Relaxed structures from a DFT study of the Si vacancy at the C core of the 90° Shockley partial in SiC (F-43m)

They can include metastable forms and reference structures, such as a clean host or a free molecule. Learned potentials proposed many of the starting structures, and made any amorphous part.

The defect in the dipole's cell (C288Si287), relaxed in r2SCAN:
575
Lattice="15.0888 -15.1411 0.0158 16.9147 15.1411 -0.0209 0 0 12.3218" pbc="T T T"
C 8.44 -7.885 0.008
C 19.137 -7.87 0.008
Si 15.61 -7.253 0.007
Si 20.904 -7.258 0.009
C 15.657 -5.362 0.01
C 20.932 -5.387 0.02
Si 22.699 -4.799 0.042
Si 6.599 -4.694 0.006
Si 17.447 -4.729 0.011
C 6.521 -2.802 0.002
C 12.204 -2.824 0.004
C 17.57 -2.842 0.008
Si 2.862 -2.194 0.002
Si 14.047 -2.198 0.01
Si 19.375 -2.209 0.003
C 2.6 -0.308 0.023
C 14.302 -0.314 0.013
C 19.599 -0.327 -0.001
Si 16.102 0.323 0.007
Si 6.044 0.36 0.015
C 16.28 2.211 0.01
C 21.656 2.166 0.014
C 11.071 2.343 -0.002
Si 23.512 2.734 0.048
Si 18.081 2.844 0.011
Si 12.825 2.895 0.007
C 18.152 4.735 0.008
C 23.541 4.672 0.017
C 12.866 4.762 0.01
Si 25.342 5.321 -0.008
Si 9.341 5.381 -0.009
Si 14.629 5.375 0.007
Si 19.949 5.358 0.01
C 9.336 7.237 0
C 14.633 7.253 0.004
C 19.963 7.257 0
Si 11.095 7.852 0.008
Si 16.397 7.888 -0.003
Si 21.754 7.889 0.001
C 11.064 9.73 0.019
C 16.355 9.775 -0.014
C 21.727 9.792 -0.011
Si 18.12 10.411 -0.016
C 22.758 -2.932 0.065
Si 24.489 -2.324 0.11
Si 10.918 0.497 0.144
C 24.971 -0.53 0.547
Si 8.813 0.502 1.167
C 26.523 -0.497 1.274
C 9.413 -2.732 1.449
C 13.032 -12.938 1.523
Si 14.798 -12.299 1.536
C 14.73 -10.409 1.541
C 20.026 -10.37 1.531
Si 11.123 -9.808 1.541
Si 16.499 -9.774 1.545
C 11.129 -7.888 1.541
C 16.49 -7.886 1.547
C 21.773 -7.888 1.544
Si 12.93 -7.255 1.545
Si 18.26 -7.252 1.549
C 12.973 -5.353 1.549
C 7.55 -5.296 1.542
Si 9.37 -4.661 1.506
C 3.814 -2.812 1.547
Si 26.933 -2.323 1.518
Si 11.347 -2.152 1.531
C 22.137 -0.388 1.55
Si 18.745 0.314 1.541
Si 30.132 0.308 1.475
C 3.253 2.228 1.527
C 13.649 2.218 1.55
C 8.446 2.316 1.467
Si 26.247 2.718 1.527
Si 4.975 2.901 1.515
Si 10.198 2.942 1.529
C 15.494 4.736 1.548
C 26.235 4.662 1.526
C 10.217 4.792 1.542
Si 6.692 5.396 1.511
Si 11.985 5.38 1.544
Si 17.274 5.368 1.547
C 11.981 7.248 1.548
C 17.287 7.26 1.539
C 22.666 7.252 1.542
Si 13.741 7.876 1.539
Si 19.068 7.893 1.538
C 13.698 9.754 1.529
C 19.034 9.789 1.528
Si 15.448 10.399 1.52
Si 20.815 10.432 1.527
C 15.335 12.283 1.493
Si 17.081 12.932 1.502
C 16.857 14.822 1.496
Si 23.543 -7.304 1.557
Si 7.544 -7.232 1.551
C 23.541 -5.461 1.568
C 18.297 -5.37 1.553
Si 20.07 -4.754 1.558
Si 25.283 -4.844 1.613
Si 14.781 -4.73 1.551
C 20.157 -2.872 1.56
C 14.895 -2.837 1.555
Si 21.926 -2.273 1.581
Si 16.715 -2.203 1.551
Si 5.603 -2.144 1.563
C 5.326 -0.257 1.609
C 11.762 -0.3 1.596
C 16.93 -0.317 1.553
Si 3.468 0.343 1.555
Si 13.508 0.326 1.57
C 24.369 2.092 1.636
C 18.951 2.203 1.554
Si 15.428 2.848 1.553
Si 20.782 2.814 1.56
C 20.84 4.717 1.553
Si 22.651 5.324 1.561
C 25.252 -3.012 1.667
Si 23.898 0.211 1.846
C 9.094 -0.277 2.897
Si 27.379 0.262 2.923
Si 8.603 -2.104 3.021
C 29.258 -0.337 2.984
C 27.231 2.16 3.038
Si 29.02 2.816 3.041
Si 7.574 2.943 3.016
C 7.576 4.797 3.046
C 18.003 12.298 3.048
Si 14.443 12.919 3.032
C 15.703 -12.928 3.075
Si 17.454 -12.288 3.085
C 12.045 -10.424 3.078
C 17.389 -10.404 3.084
Si 13.828 -9.784 3.081
Si 19.144 -9.763 3.082
C 8.442 -7.884 3.089
C 13.824 -7.888 3.084
C 19.13 -7.891 3.087
Si 15.608 -7.257 3.087
Si 20.893 -7.278 3.086
Si 10.237 -7.231 3.078
C 15.652 -5.366 3.091
C 20.906 -5.421 3.096
C 10.261 -5.301 3.069
Si 22.669 -4.852 3.1
Si 12.088 -4.704 3.089
Si 17.438 -4.735 3.093
Si 6.651 -4.636 3.087
C 22.679 -3.028 3.106
C 27.827 -2.902 3.074
C 12.176 -2.806 3.102
C 17.547 -2.848 3.097
C 6.642 -2.667 3.087
Si 2.85 -2.197 3.077
Si 14.04 -2.192 3.102
Si 19.335 -2.221 3.099
C 2.607 -0.307 3.076
C 14.303 -0.309 3.128
C 19.547 -0.335 3.095
Si 0.802 0.321 3.052
Si 10.868 0.344 3.098
Si 16.11 0.322 3.112
Si 21.341 0.269 3.072
C 11.014 2.235 3.065
C 16.286 2.211 3.095
C 21.655 2.158 3.117
C 5.817 2.35 3.067
Si 18.086 2.842 3.096
Si 12.79 2.853 3.083
C 12.843 4.736 3.085
C 18.157 4.737 3.089
C 23.544 4.677 3.12
Si 25.349 5.325 3.075
Si 9.339 5.392 3.078
Si 14.616 5.363 3.085
Si 19.955 5.361 3.091
C 9.336 7.244 3.087
C 14.622 7.246 3.079
C 19.973 7.268 3.079
Si 11.102 7.843 3.098
Si 16.391 7.885 3.076
Si 21.77 7.906 3.078
C 11.085 9.694 3.117
C 16.347 9.773 3.063
C 21.759 9.832 3.068
Si 12.817 10.361 3.077
Si 18.113 10.409 3.062
Si 6.007 0.499 3.212
Si 23.53 2.748 3.174
Si 24.356 -2.351 3.253
C 23.852 -0.525 3.723
Si 8.102 0.508 4.25
C 22.328 -0.502 4.446
C 26.739 -0.385 4.515
Si 30.14 0.308 4.546
C 13.029 -12.939 4.604
Si 14.799 -12.302 4.616
C 14.73 -10.41 4.622
C 20.025 -10.366 4.631
Si 11.147 -9.781 4.62
Si 16.5 -9.775 4.625
C 11.142 -7.872 4.618
C 16.49 -7.887 4.628
C 21.776 -7.884 4.627
Si 18.26 -7.255 4.627
Si 23.544 -7.291 4.641
Si 7.544 -7.23 4.629
Si 12.938 -7.247 4.624
C 12.981 -5.35 4.625
C 18.295 -5.375 4.634
C 7.55 -5.298 4.627
Si 20.067 -4.765 4.634
Si 9.367 -4.662 4.621
Si 14.787 -4.728 4.632
C 20.152 -2.892 4.642
C 3.796 -2.829 4.613
C 14.905 -2.84 4.639
C 9.406 -2.733 4.62
Si 21.92 -2.326 4.627
Si 26.951 -2.274 4.614
Si 16.723 -2.203 4.644
Si 5.567 -2.145 4.622
C 16.958 -0.318 4.65
Si 3.405 0.334 4.638
Si 18.766 0.314 4.646
C 3.245 2.228 4.616
C 13.637 2.221 4.63
C 18.955 2.205 4.641
C 8.434 2.318 4.551
Si 15.424 2.846 4.631
Si 20.782 2.817 4.644
Si 26.335 2.803 4.618
Si 4.971 2.907 4.618
Si 10.191 2.896 4.603
C 15.491 4.735 4.626
C 20.84 4.72 4.635
C 26.278 4.711 4.61
C 10.213 4.763 4.614
Si 22.648 5.341 4.642
Si 6.694 5.396 4.597
Si 11.981 5.365 4.628
Si 17.273 5.366 4.626
C 11.983 7.232 4.634
C 17.284 7.258 4.617
C 22.663 7.262 4.622
Si 13.744 7.866 4.621
Si 19.066 7.89 4.617
C 13.707 9.741 4.613
C 19.029 9.784 4.604
Si 15.453 10.398 4.603
Si 20.809 10.424 4.605
C 15.346 12.286 4.586
Si 17.091 12.933 4.589
C 16.875 14.824 4.568
C 23.545 -5.437 4.651
Si 25.299 -4.834 4.671
C 25.277 -2.989 4.741
Si 11.304 -2.154 4.657
C 5.153 -0.282 4.678
C 11.581 -0.27 4.702
Si 13.444 0.338 4.662
C 24.557 2.133 4.724
Si 24.999 0.246 4.928
C 7.82 -0.284 5.962
C 10.277 -5.324 6.149
Si 8.318 -2.137 6.092
C 19.686 -0.335 6.149
C 29.358 -0.342 6.104
Si 21.581 0.258 6.123
Si 27.572 0.258 6.05
C 27.266 2.154 6.146
C 5.868 2.256 6.143
Si 29.038 2.829 6.139
Si 7.583 2.93 6.104
C 7.575 4.788 6.132
C 16.356 9.776 6.146
C 21.726 9.794 6.148
Si 18.12 10.412 6.144
C 18.018 12.301 6.133
Si 14.451 12.907 6.133
C 15.699 -12.926 6.16
Si 17.45 -12.285 6.167
C 12.053 -10.413 6.161
C 17.391 -10.397 6.166
Si 13.835 -9.777 6.164
Si 19.144 -9.743 6.164
C 8.444 -7.876 6.169
C 13.828 -7.88 6.166
C 19.139 -7.868 6.168
Si 15.614 -7.251 6.17
Si 20.907 -7.255 6.166
Si 10.244 -7.237 6.159
C 15.66 -5.359 6.174
C 20.936 -5.381 6.176
Si 22.703 -4.789 6.185
Si 6.598 -4.692 6.166
Si 12.099 -4.713 6.165
Si 17.451 -4.728 6.177
C 22.767 -2.906 6.193
C 27.814 -2.926 6.165
C 6.52 -2.801 6.162
C 12.207 -2.821 6.168
C 17.578 -2.84 6.188
Si 2.864 -2.194 6.162
Si 14.051 -2.195 6.177
Si 19.389 -2.214 6.19
C 2.602 -0.307 6.186
C 14.31 -0.312 6.18
Si 0.795 0.322 6.153
Si 16.115 0.324 6.179
Si 6.042 0.36 6.175
C 16.283 2.213 6.174
C 21.705 2.157 6.162
C 11.07 2.343 6.159
Si 18.085 2.843 6.175
Si 23.556 2.757 6.215
Si 12.823 2.895 6.168
C 18.153 4.735 6.169
C 23.551 4.688 6.178
C 12.865 4.761 6.169
Si 25.352 5.336 6.153
Si 9.341 5.381 6.152
Si 14.628 5.376 6.166
Si 19.95 5.356 6.17
C 9.338 7.238 6.163
C 14.633 7.254 6.162
C 19.963 7.257 6.16
Si 11.103 7.839 6.177
Si 16.397 7.889 6.156
Si 21.753 7.892 6.159
C 11.083 9.707 6.195
Si 12.827 10.349 6.154
Si 24.52 -2.335 6.347
Si 10.916 0.497 6.305
C 25.089 -0.53 6.716
Si 8.812 0.502 7.328
C 26.609 -0.516 7.437
C 9.413 -2.73 7.609
C 8.445 2.316 7.629
C 13.043 -12.935 7.694
Si 14.805 -12.295 7.702
C 14.736 -10.404 7.704
C 20.028 -10.365 7.693
Si 11.131 -9.798 7.703
Si 16.505 -9.768 7.707
C 11.135 -7.881 7.702
C 16.499 -7.879 7.709
C 21.777 -7.88 7.705
Si 23.545 -7.302 7.716
Si 7.545 -7.226 7.712
Si 12.935 -7.25 7.707
Si 18.271 -7.242 7.71
C 18.318 -5.358 7.717
C 23.547 -5.446 7.726
C 7.55 -5.293 7.702
C 12.978 -5.348 7.711
Si 9.37 -4.658 7.667
Si 14.788 -4.724 7.715
Si 20.095 -4.736 7.719
C 20.235 -2.856 7.745
C 3.816 -2.811 7.708
C 14.904 -2.832 7.722
Si 26.948 -2.34 7.73
Si 11.346 -2.151 7.692
Si 16.731 -2.197 7.723
Si 22.029 -2.245 7.747
Si 5.603 -2.143 7.724
C 22.289 -0.375 7.749
C 16.975 -0.313 7.716
Si 3.469 0.344 7.719
Si 13.508 0.328 7.731
Si 18.819 0.314 7.709
Si 30.153 0.311 7.66
C 3.253 2.23 7.689
C 13.649 2.22 7.71
C 18.971 2.203 7.71
Si 26.269 2.741 7.692
Si 20.804 2.803 7.715
Si 4.976 2.904 7.676
Si 10.198 2.942 7.69
Si 15.427 2.85 7.713
C 15.494 4.738 7.708
C 20.848 4.712 7.707
C 26.248 4.678 7.686
C 10.217 4.791 7.703
Si 22.653 5.338 7.716
Si 6.693 5.4 7.672
Si 11.989 5.372 7.707
Si 17.274 5.37 7.707
C 11.989 7.234 7.713
C 17.287 7.261 7.699
C 22.665 7.261 7.7
Si 13.748 7.867 7.703
Si 19.068 7.894 7.697
C 13.712 9.742 7.696
C 19.034 9.79 7.689
Si 15.459 10.395 7.686
Si 20.816 10.434 7.688
C 15.36 12.28 7.669
Si 17.098 12.932 7.672
C 16.87 14.822 7.67
Si 25.301 -4.884 7.769
C 5.326 -0.256 7.771
C 11.762 -0.298 7.757
C 24.409 2.13 7.787
C 25.199 -3.015 7.992
Si 24.098 0.214 8.073
C 9.093 -0.277 9.057
Si 27.343 0.254 9.099
C 15.707 -12.924 9.241
Si 17.458 -12.283 9.249
C 12.044 -10.424 9.24
C 17.395 -10.396 9.246
Si 13.829 -9.782 9.243
Si 19.151 -9.753 9.244
C 8.443 -7.879 9.249
C 13.828 -7.885 9.245
C 19.145 -7.872 9.249
Si 15.615 -7.251 9.249
Si 20.912 -7.258 9.249
Si 10.238 -7.229 9.239
C 10.262 -5.3 9.23
Si 12.088 -4.702 9.249
Si 6.651 -4.635 9.249
C 27.85 -2.92 9.24
C 6.642 -2.667 9.248
Si 2.856 -2.196 9.242
Si 8.602 -2.104 9.182
C 2.61 -0.306 9.242
C 29.244 -0.339 9.157
Si 0.806 0.324 9.223
C 11.014 2.235 9.226
C 27.226 2.155 9.204
C 5.817 2.351 9.228
Si 18.091 2.843 9.249
Si 29.016 2.814 9.208
Si 7.574 2.944 9.177
Si 12.79 2.851 9.244
C 12.845 4.732 9.248
C 18.159 4.738 9.245
C 7.576 4.8 9.206
Si 25.348 5.331 9.234
Si 9.34 5.392 9.238
Si 14.618 5.36 9.247
Si 19.957 5.361 9.246
C 9.337 7.248 9.247
C 14.626 7.242 9.244
C 19.975 7.268 9.238
Si 16.394 7.882 9.239
Si 21.77 7.908 9.239
C 16.353 9.77 9.229
C 21.759 9.833 9.229
Si 12.832 10.347 9.241
Si 18.118 10.409 9.226
C 18.013 12.297 9.215
Si 14.456 12.919 9.2
C 15.665 -5.36 9.252
C 20.943 -5.378 9.258
Si 22.713 -4.83 9.269
Si 17.456 -4.723 9.256
C 22.968 -2.925 9.28
C 12.176 -2.804 9.262
C 17.583 -2.836 9.26
C 24.45 -2.796 9.301
Si 14.04 -2.189 9.261
Si 19.391 -2.204 9.27
C 14.308 -0.306 9.282
C 19.635 -0.323 9.272
Si 10.866 0.345 9.258
Si 16.12 0.326 9.263
Si 21.485 0.277 9.304
C 16.288 2.215 9.251
C 21.674 2.174 9.278
Si 23.525 2.781 9.311
C 23.542 4.699 9.269
Si 11.111 7.828 9.259
C 11.096 9.68 9.274
Si 6.007 0.5 9.374
Si 8.102 0.508 10.412
C 25.164 -2.936 10.636
C 26.584 -0.405 10.639
Si 26.897 -2.259 10.702
Si 30.117 0.308 10.714
C 8.435 2.319 10.712
C 15.351 12.285 10.747
C 16.864 14.825 10.733
C 13.024 -12.939 10.767
Si 14.796 -12.301 10.779
C 14.73 -10.408 10.784
C 20.026 -10.363 10.793
Si 11.133 -9.795 10.78
Si 16.501 -9.771 10.787
C 11.136 -7.88 10.778
C 16.497 -7.881 10.789
C 21.778 -7.88 10.788
Si 12.935 -7.251 10.784
Si 23.544 -7.295 10.804
Si 7.543 -7.231 10.79
Si 18.269 -7.243 10.79
C 12.979 -5.353 10.784
C 18.317 -5.359 10.794
C 23.544 -5.436 10.814
C 7.549 -5.299 10.788
Si 25.289 -4.845 10.804
Si 9.367 -4.663 10.782
Si 14.787 -4.728 10.79
Si 20.096 -4.737 10.801
C 20.244 -2.86 10.788
C 3.799 -2.83 10.777
C 14.905 -2.839 10.793
C 9.405 -2.734 10.781
Si 11.302 -2.154 10.816
Si 16.724 -2.199 10.793
Si 22.053 -2.246 10.825
Si 5.569 -2.145 10.785
C 22.374 -0.409 10.829
C 5.155 -0.282 10.84
C 16.955 -0.314 10.796
Si 3.408 0.335 10.801
Si 13.443 0.338 10.817
Si 18.763 0.319 10.793
C 24.476 2.113 10.842
C 3.247 2.23 10.778
C 13.637 2.22 10.79
C 18.951 2.21 10.794
Si 15.425 2.846 10.789
Si 20.776 2.825 10.802
Si 26.289 2.763 10.769
Si 4.972 2.909 10.779
Si 10.192 2.896 10.764
C 15.492 4.734 10.788
C 20.837 4.726 10.793
C 26.256 4.688 10.768
C 10.213 4.763 10.774
Si 22.646 5.342 10.801
Si 6.695 5.397 10.758
Si 11.983 5.363 10.791
Si 17.275 5.365 10.785
C 11.985 7.23 10.798
C 17.286 7.257 10.779
C 22.663 7.262 10.784
Si 13.746 7.863 10.785
Si 19.067 7.888 10.778
C 13.71 9.737 10.778
C 19.031 9.782 10.767
Si 15.455 10.397 10.766
Si 20.81 10.423 10.768
Si 17.092 12.934 10.752
C 11.58 -0.27 10.861
Si 24.603 0.174 10.856
C 7.821 -0.284 12.123
Si 27.446 0.252 12.174
C 15.699 -12.927 12.32
Si 17.449 -12.286 12.327
C 12.041 -10.421 12.321
C 17.39 -10.398 12.327
Si 13.827 -9.782 12.324
Si 19.143 -9.744 12.325
C 13.823 -7.885 12.326
Si 10.239 -7.244 12.319
C 10.275 -5.329 12.309
Si 12.096 -4.716 12.324
C 27.774 -2.914 12.27
Si 29.506 -2.227 12.282
Si 8.319 -2.138 12.254
C 29.286 -0.338 12.25
Si 0.792 0.322 12.311
Si 21.45 0.269 12.304
C 27.23 2.149 12.294
C 5.869 2.256 12.304
Si 29.014 2.819 12.293
Si 7.584 2.93 12.265
C 7.575 4.787 12.292
Si 12.811 10.362 12.303
C 18.016 12.299 12.295
